First-principles data

When CaCu2Al (space group P6_3/mmc) is calculated with DFT-PBEsol (remark: without LO-TO splitting), the highest Γ-point phonon frequency is 342 cm-1. We ran DFT-PBEsol on NbMo (space group Pm-3m) and found that its c44 is 68.09 GPa, its Poisson's ratio (Voigt–Reuss–Hill average) is 0.330, its polycrystalline longitudinal sound velocity is 6.032 km/s, its transverse elastic wave velocity in the polycrystal is 3.039 km/s and its θD from the mean sound velocity is 400.5 K. In experiments on Nb0.5Mo0.5 (alloy, bcc, Im-3m), the Debye temperature is 380 K (calorimetric). We ran DFT-PBEsol on VRu2Zn (space group Fm-3m) and found that its average volume per atom is 13.1 Å³ per atom. When TiNi2 (space group P6_3/mmc) is calculated with PET-OMat-S (machine-learned potential), the c44 is 38.98 GPa, the Poisson's ratio (Voigt–Reuss–Hill average) is 0.343, the polycrystalline longitudinal sound velocity is 6.048 km/s, the transverse elastic wave velocity in the polycrystal is 2.959 km/s and the θD from the mean sound velocity is 426.8 K.